Calculated properties

## rutile SnO2 (space group P42/mnm), N on O's site, net spin 2 μB at charge +3 and 1 μB at charge +2
DD-r2SCAN results
remark: it has rearranged away from the named sites; one charge is never the lowest (negative U); from an extrapolated curve; such barriers missed their lab check, and real ones can be far lower
classical capture barrier from the configuration-coordinate curves (electron capture at charge +3): 0.14 eV

## thermal ALD of CuAl on Al/Cu-terminated η2-CuAl(001) (axes b < c < a) from [Cu(Me-amd)]2, then AlH(CH3)2, doses: 10 Pa for 2 s then 100 Pa for 10 s, with 5 s purges, Me-amd: N,N'-dimethylacetamidinate
a mean-field microkinetic model on rev-vdW-DF2 (worse than guessing on published processes) results
remark: this model missed its lab check; the window may not be saturated; growth from the precursor alone may be false; the precursor already loosens a ligand as it lands; the model has no sink for the precursor's carbon, so any that stays limits growth
lowest temperature of the ALD window (scanned from 50 to 400 °C): 50 °C

## amorphous In-Ga-Zn oxide (In:Ga:Zn = 1:3:2), O atom (bonded to 1 In, 1 Ga and 1 Zn; 2.70 Å from the defect) at an O vacancy holding one H (charge +1; as H on metal; the missing O was bonded to 2 In, 1 Ga and 1 Zn; nearest metals In at 2.0 Å, Zn at 2.1 Å, In at 2.4 Å, Ga at 3.0 Å and Ga at 3.3 Å)
r²SCAN results
remark: not checked against measurements; a learned potential made the glass; without the cell's charged background, about 0.2 eV higher per unit of positive charge; with the core hole its sign may differ
initial-state O 1s binding-energy shift (relative to its element's mean in the defect-free film): -0.05 eV
initial-state O 1s binding-energy shift (relative to the same atom without the defect): 0.29 eV

## trivalent silicon defect (neighbors: 2 Ge + 1 O) near the interface of Si-lattice-matched strained Si0.75Ge0.25(001) with a HfO2-on-SiO2 dielectric, 0.4 Å into the Si0.75Ge0.25 from interface 4, the lower (001) face of Si0.75Ge0.25 against SiO2, total charge 0, reaction: Si• + HF → Si-F + H
r²SCAN results
remark: one path at one site in one model; the released atom ends up bonded, not free; an end point may not be fully relaxed; the path dips below its start; not checked against measurements
energy of the initial state relative to the neutral dangling bond alone and HF in the gas: -0.83 eV

## the reaction Ir(CH2CHCHCH2)(Cp)* → Ir(CH2CHCHCH2)* + (Cp)* on Ir(111) precovered with 1.9 (Cp) per nm², 1.61 nm² cell
RPBE//rev-vdW-DF2 results
remark: the layer has a lower arrangement that the search missed; DFT didn't follow the whole path; the reactant is unbound in this method, so this means little
activation barrier from the adsorbed reactant: 1.71 eV

## single aluminum adatom on copper (110) subjected to 3% in-plane biaxial compression
transition-state theory on r2SCAN+rVV10 results
remark: not checked against measurements; the adatom is metastable, as it's lower once it enters or rearranges the surface; the prefactor is assumed, and may be tenfold off
rate per path of exchange with a surface atom (25 °C): 2.5e+10 s⁻¹
rate per path of exchange with a surface atom (100 °C): 7.8e+10 s⁻¹
rate per path of exchange with a surface atom (250 °C): 2.9e+11 s⁻¹

## wurtzite GaN (space group P63mc, hexagonal), lithium-iron pair (Li_Ga–Fe_Ga), charge -1, spin 3, about Cs symmetry, nucleus: Ga with 4 N at 1.94 to 1.95 Å, 3.21 Å from the atom with the most spin, mean of 2 alike
PBEsol on HSE06 geometries results
remark: a state with opposed spins is lower; not HSE06's ground state; not a gapped ground state in this method
quadrupole coupling eQVzz/h of ⁶⁹Ga: -2.40 MHz
net spin on the atom (in its Voronoi cell): 0.014 electrons

## otherwise H-saturated Ge(001)(2×1), reaction P(SiH3)3(g) → P(SiH3)2* + SiH3* (dissociative adsorption) at the two atoms of one dimer (bare Ge and bare Ge), lateral cell area of 2.56 nm²
HSE06-D3(BJ)//r2SCAN+rVV10 results
remark: not checked against measurements
adsorption energy before reaction (negative if bound): -1.71 eV
reaction energy (from the separated reactants to the product): -2.42 eV

## a-InGaZnO4 model prepared by cooling at 270 K/ps, Zn atom (neighbours O at 1.93, 1.96, 2.17 and 2.38 Å; H at 1.66 Å; nearest metal In at 2.65 Å; 1.66 Å from the defect) at an O vacancy with one H 3.0 Å away (charge -1; as H on metal; the missing O was bonded to 1 In, 1 Ga and 1 Zn; the metals nearest to the vacant site are Zn at 1.6 Å, In at 2.0 Å, Ga at 2.5 Å, Zn at 3.1 Å and Zn at 3.5 Å)
r²SCAN results
remark: such values missed their lab check; a learned potential made the glass; it may ionize in a larger cell; metals trap two of the electrons, and in HSE06 such forms are almost never as stable as charge +1; includes a lasting rearrangement of the glass
quadrupole coupling C_Q of ⁶⁷Zn: 43.6 MHz
field-gradient asymmetry η: 0.36

## gaseous WOBr, name: bromooxotungsten
binary-encounter-Bethe (BEB) theory on G0W0 levels//ωB97X-D3(BJ) results
remark: not checked against measurements
electron-impact ionization rate coefficient (Maxwellian electrons, kT = 2 eV): 4.1e-16 m³/s
electron-impact ionization rate coefficient (Maxwellian electrons, kT = 3 eV): 3.1e-15 m³/s
electron-impact ionization rate coefficient (Maxwellian electrons, kT = 5 eV): 1.9e-14 m³/s
electron-impact ionization rate coefficient (Maxwellian electrons, kT = 10 eV): 8.7e-14 m³/s

## amorphous In-Ga-Zn oxide (In:Ga:Zn = 1:1:2), O atom (bonded to 2 In and 2 Zn; 2.88 Å from the defect) at an O vacancy holding one H (charge +1; as H on metal; the missing O was bonded to 1 Ga and 3 Zn; nearest metals Zn at 1.8 Å, Zn at 1.8 Å, Zn at 2.2 Å, Ga at 2.7 Å and Zn at 3.3 Å)
r²SCAN results
remark: such values missed their lab check; a learned potential made the glass
quadrupole coupling C_Q of ¹⁷O: 1.62 MHz
field-gradient asymmetry η: 0.30

## TiB2 (space group P6/mmm, hexagonal), rhodium interstitial (Rh_i)
RPBE on r2SCAN geometries results
remark: not checked against measurements; may not be converged with the cell's size; it pushes an atom of B off its site
solution energy (against bulk Rh): 9.25 eV

## β-Ga2O3 (space group C2/m), C on O's site, charge -1, spin 1/2, on the O site with 3 Ga at a mean 1.87 Å, about Cs symmetry, nucleus: Ga with 1 C at 1.87 Å and 3 O at 1.87 to 1.91 Å, 1.87 Å from the atom with the most spin, mean of 2 alike
DD-PBE0 on HSE06 geometries results
remark: the isotropic part lacks core polarization
isotropic ⁶⁹Ga hyperfine coupling a: -188 MHz
axial ⁶⁹Ga hyperfine coupling b (A∥ = a + 2b): 7.15 MHz

## C-doped InAlP2 (P-4m2, 3.12% of In sites substituted, 3.4×10²⁰ cm⁻³), ordered alloy host, neutral dopants in a periodic supercell, lattice fixed at undoped r2SCAN values, Cs site, without spin-orbit coupling
r²SCAN results
remark: not checked against measurements; another form is close in energy, and other methods may prefer it
share of the conduction band edge on C: 0.9 %
spin splitting of the conduction band edge (minority minus majority): 0.004 eV

## nitrided SiO2 film on the polar 4H-SiC surfaces, C atom (bonded to 1 F at 1.43 Å and 3 Si at 1.90 to 1.96 Å; bonded to the added F; 0.9 Å into the 4H-SiC from the interface at the C face (000-1) of 4H-SiC) at a C dangling bond (backed by three Si) with added F (charge 0; 0.2 Å into the 4H-SiC from the interface at the C face (000-1) of 4H-SiC) in a stack
HSE06 ΔSCF results
remark: atoms' shifts narrowly missed their lab check; one small model of the interface
core-level C 1s binding-energy shift (relative to the same atom without the defect): 2.02 eV

## zincite (ZnO), magnesium-silver pair (Mg_Zn–Ag_Zn), charge +1, spin 1, about C1 symmetry, nucleus: Zn with 4 O at 1.95 to 2.03 Å, 3.31 Å from the atom with the most spin
HSE results
remark: the isotropic part lacks core polarization
principal ⁶⁷Zn hyperfine value (smallest in size): -4.48 MHz
principal ⁶⁷Zn hyperfine value (middle in size): -4.95 MHz
principal ⁶⁷Zn hyperfine value (largest in size): -6.16 MHz

## nucleophilic cleavage of the Si–O bond of SiF3–OGa(OH)2(H2O), a molecular model of gallium silicate, by the F⁻ ion in water, with 3 extra explicit water molecules and 1 M etchant, via an associative route
PBE0-D3(BJ)/SMD//B3LYP-D4 results
remark: this method missed its lab check; the metal has fewer neighbors than in many solids, so may react far more easily than its film; the metal may hold too few waters; forms with a further bridge, which can be much lower, were left out
Gibbs energy barrier at 25 °C (largest rise from the reactants or any minimum reached first): 28.9 kJ/mol
log10 of the Eyring rate per bond in s⁻¹ (25 °C, 1 mol/L of etchant): 7.7

## glassy AlOF, ligand transfer F* + GaCl3 → Cl* + GaFCl2, which hands Cl to a top Al atom (originally bonded to 4 F and 2 O), A = 1.39 nm² per surface cell
ωB97M-V//r2SCAN+rVV10 results
remark: not checked against measurements; one site of one small amorphous model; the starting site has a lower form
adsorption energy before reaction (negative if bound): -1.49 eV
reaction energy (from the separated reactants to the separated products): 0.65 eV

## interfacial Ga in the Cu(111)/bcc-Ta(110) coincidence-lattice supercell, A = 0.78 nm² per solute, coincidence lattice of 14:10 surface meshes, azimuthal rotation 10.2°, Ta strained by 3.1% and -2.7%
RPBE results
remark: the same calculation in r2SCAN missed its lab check; an idealized interface, with no sites tried inside the Ta; the conductor would break within itself first
Rice-Wang change in the work of separation per solute atom (negative if embrittling) (solute on the Cu fracture surface): -0.19 eV

## bare MgO(100), etch step COF2(g) → COF (on 1 Mg and 1 O) + F (on 2 Mg), with the surface's Mg-O parted (COF2 breaking its C-F bond), 1.41 nm² cell
RPBE//r2SCAN+rVV10 results
remark: not checked against measurements; a lower path may exist; the path starts from an adduct; the product is barely a minimum; the saddle covers only a later part of the step; the saddle covers only part of the step; the saddle may be that of another motion
reverse barrier: 0.02 eV

## amorphous In-Ga-Zn oxide (In:Ga:Zn = 3:1:1), O atom (bonded to 4 In; 3.49 Å from the defect) at an O vacancy (charge +2; the missing O was bonded to 2 In and 2 Zn; nearest metals Zn at 2.2 Å, In at 2.5 Å, Zn at 2.6 Å, In at 2.7 Å and Zn at 3.6 Å)
r²SCAN results
remark: such values missed their lab check; a learned potential made the glass
quadrupole coupling C_Q of ¹⁷O: 3.52 MHz
field-gradient asymmetry η: 0.72

## amorphous oxide of Ga and Zn in the atomic ratio 1:2, O atom (bonded to 1 Ga and 3 Zn; 2.83 Å from the defect) at interstitial H (charge -1; as H on metal; nearest metals Zn at 1.6 Å, Zn at 1.6 Å, Ga at 3.0 Å, Zn at 3.5 Å and Zn at 3.6 Å)
LAK on r2SCAN geometries results
remark: such values missed their lab check; a learned potential made the glass; usually not the lowest form at this charge; includes a lasting rearrangement of the glass
quadrupole coupling C_Q of ¹⁷O: 3.00 MHz

## one zinc atom on free-standing monolayer 1H-MoSe2 with oxygen in place of one selenium of the upper face, at the site where it settles coming from above, 81 atoms per repeat unit of the sheet
r2SCAN+rVV10 results
highest filled level relative to the vacuum (on the atom's side): -5.40 eV
lowest empty level relative to the vacuum (on the atom's side): -4.15 eV

## [Y(H2PO4)2(H2O)6]+ (solvent: water), square antiprismatic, singlet, ligand bound by 2 phosphoryl O, protonated at phosphoryl O ×4; ligand, in any protonation state: phosphate
B3LYP-D4/C-PCM with no outer waters results
shortest bond length from Y to the ligand's phosphoryl O: 2.305 Å
longest bond length from Y to the ligand's phosphoryl O: 2.341 Å
shortest bond length from Y to water: 2.400 Å
longest bond length from Y to water: 2.435 Å

## (101) surface of α-cristobalite SiO2 with 4.9 Q³ silanols/nm², loss peak (mostly the Si-O stretch of O bonded to Hf and Si) in the infrared difference spectrum (after less before, reacting groups only, field normal to the surface, 20 cm-1 line width) of the step O-Hf(C5H5)(NMe2)(OH)* + H2O → O-Hf(C5H5)(OH)2* + HNMe2 (earlier: HfCp(NMe2)3 binds at O-H and loses NMe2 as HNMe2, then H2O replaces the grafted group's NMe2 with OH, releasing HNMe2), A_cell = 1.6 nm²
r2SCAN+rVV10 results
remark: such values missed their lab check in r2SCAN+rVV10; the product may have lower forms
harmonic wavenumber: 1029 cm-1

## Mg/Hf co-doped rocksalt AlN with 25% Mg and 25% Hf on the cation sites, zero pressure, one Al24Mg12Hf12N48 SQS
GGA-PBEsol results
remark: not checked against measurements
lattice constant a: 4.274 Å

## a-In–Ga–Zn–O with cation ratio In:Ga:Zn = 5:1:3, O atom (bonded to 2 In and 1 Ga; 3.24 Å from the defect) at an O vacancy with one H 3.0 Å away (charge -1; as H on metal; the missing O was bonded to 1 Ga and 2 Zn; the metals nearest to the vacant site are Ga at 1.6 Å, Zn at 1.7 Å, Zn at 2.0 Å, Zn at 3.0 Å and Zn at 3.2 Å)
r²SCAN results
remark: not checked against measurements; a learned potential made the glass; it may ionize in a larger cell; metals trap two of the electrons, and in HSE06 such forms are almost never as stable as charge +1; without the cell's charged background, about 0.2 eV higher per unit of positive charge; with the core hole its sign may differ
initial-state O 1s binding-energy shift (relative to its element's mean in the defect-free film): -0.14 eV
initial-state O 1s binding-energy shift (relative to the same atom without the defect): -0.29 eV

## supported nickel cluster of 4 atoms on uncovered CoSi2(111) (Si-Co-Si trilayer-terminated), lowest-energy structure found, unreacted with the surface
RPBE results
remark: the same calculation in r2SCAN+rVV10 missed its lab check; the flat form isn't level
binding energy per atom against isolated adatoms (positive if bound): -0.44 eV
energy to detach one atom as an isolated adatom: -0.18 eV
energy per atom relative to the bulk metal: -0.45 eV
binding energy per atom against free atoms (positive if bound): 4.58 eV
energy to split into adsorbed clusters of 2 and 2 atoms: 1.27 eV

## O vacancy with added N near the amorphous HfO2/amorphous SiO2 interface, distance from interface 1 into the amorphous HfO2: 1.2 Å
HSE results
remark: one site in one model; a nearby site is lower; a lower state of another sort isn't counted; a lower structure may be missing; the passivant doesn't stay bonded at the defect; includes a wider rearrangement of the stack; an unsure charge correction; not checked against measurements
binding energy (positive if bound) relative to a free N atom (Fermi level at the VBM of amorphous HfO2): 7.73 eV

## a-In–Ga–Zn–O with cation ratio In:Ga:Zn = 4:2:3, O atom (neighbours In at 2.11 Å (which has 5 O), In at 2.11 Å (5 O), In at 2.12 Å (5 O); 2.59 Å from the defect) at an O vacancy (charge +2; the missing O was bonded to 4 In; nearest metals In at 2.3 Å, In at 2.5 Å, In at 2.6 Å, Zn at 3.2 Å and In at 3.4 Å)
r2SCAN with half a core hole results
remark: such values missed their lab check; a learned potential made the glass
shift of the onset of the O K-edge absorption (relative to the same atom without the defect): 0.09 eV
shift of the centroid of the O K-edge absorption (relative to the same atom without the defect): -0.06 eV

## amorphous oxide of In and Ga in the atomic ratio 1:1, O atom (neighbours In at 2.04 Å (which has 5 O), In at 2.06 Å (6 O), In at 2.10 Å (5 O); 2.69 Å from the defect) at an O vacancy (charge 0; the missing O was bonded to 3 In and 1 Ga; nearest metals In at 1.7 Å, Ga at 1.8 Å, In at 2.2 Å, In at 2.6 Å and Ga at 3.0 Å)
r2SCAN with half a core hole results
remark: such values missed their lab check; a learned potential made the glass
shift of the onset of the O K-edge absorption (relative to the same atom without the defect): -0.39 eV
shift of the centroid of the O K-edge absorption (relative to the same atom without the defect): 0.06 eV

## the gas-phase oxidative addition NbCp(CO)3 + CH4 → NbH(CH3)Cp(CO)3
transition-state theory with Eckart tunneling on ωB97M-V//ωB97X-D3(BJ) results
remark: this method missed its lab check on rates; part of the path wasn't followed, so the barrier may be higher; may be far slower at low pressure
log10 of the rate constant in cm³ molecule⁻¹ s⁻¹ (100 °C, high-pressure limit): -22.6
log10 of the rate constant in cm³ molecule⁻¹ s⁻¹ (200 °C, high-pressure limit): -20.6
log10 of the rate constant in cm³ molecule⁻¹ s⁻¹ (300 °C, high-pressure limit): -19.2
log10 of the rate constant in cm³ molecule⁻¹ s⁻¹ (400 °C, high-pressure limit): -18.2